Calculated properties

* SrIr5Zn7 (space group C2), Mg substitutional on Zn (MgZn) (next to 4 Ir and 6 Zn), 1 in 14: HSE06 density of states within about 0.4 eV of the Fermi energy 0.370 states/eV per atom
* MgCoPd6 (space group P4/mmm), Pt substitutional on Pd (PtPd) (next to 4 Mg and 8 Pd), 1 in 24: WC density of states within about 0.4 eV of the Fermi energy 1.104 states/eV per atom, spin polarization P close to the Fermi level -32.51 %, total magnetization of the cell 12.35 Bohr magnetons, maximum atom-resolved spin moment 2.053 Bohr magnetons
* LaYZn4Ga4 (space group Cmmm): SOGGA11 density of states within about 0.4 eV of the Fermi energy 0.344 states/eV per atom
* Sr2NiSi3 (space group Pmm2): rev-vdW-DF2 density of states within about 0.4 eV of the Fermi energy 0.425 states/eV per atom
* Cd2OS (space group Cmc21), neutral S vacancy, 32-atom cell: PBEsol density of states within about 0.4 eV of the Fermi energy 0.012 states/eV per atom
* HfNbTi2O8 (space group Immm), neutral Hf on the Ti site (HfTi), 36-atom cell: HSE06 density of states within about 0.4 eV of the Fermi energy 0.086 states/eV per atom, spin polarization P close to the Fermi level 80.98 %, total magnetization of the cell 3 Bohr magnetons, maximum atom-resolved spin moment 0.579 Bohr magnetons
* Ti2RhPtCu2Al2 (space group P-4m2), neutral Al on the Cu site (AlCu) (site 2 of 2), 32-atom cell: HSE03 density of states within about 0.4 eV of the Fermi energy 0.393 states/eV per atom
* La4SbSe3 (space group Pmmm): N12 density of states within about 0.4 eV of the Fermi energy 0.906 states/eV per atom
* Mn3CrGa2 (space group Amm2): TASK density of states within about 0.4 eV of the Fermi energy 0.800 states/eV per atom
* WMo3C4 (space group Pmn21): HISS density of states within about 0.4 eV of the Fermi energy 0.130 states/eV per atom
* Nb2WMoSe8 (space group P-6m2), neutral W on the Nb site (WNb), 36-atom cell: rev-vdW-DF2 density of states within about 0.4 eV of the Fermi energy 0.392 states/eV per atom
* A15 Ta3Au (space group Pm-3n), Nb substitutional on Au (NbAu), 6.25% Nb: r2SCAN+D3(BJ)-ATM density of states within about 0.4 eV of the Fermi energy 1.002 states/eV per atom
* ZrTiTe4 (space group P2/m): rev-vdW-DF2 density of states within about 0.4 eV of the Fermi energy 0.453 states/eV per atom
* Y10In3Sn3 (space group P-62m), Bi substitutional on Sn (BiSn), 1 in 6: LDA density of states within about 0.4 eV of the Fermi energy 0.908 states/eV per atom
* Nb8Rh (space group I4/mmm), neutral interstitial C atom (C_i), 27-atom cell: HSE12s density of states within about 0.4 eV of the Fermi energy 0.695 states/eV per atom
* HfSnS2SeTe (space group P1): LDA density of states within about 0.4 eV of the Fermi energy 0.263 states/eV per atom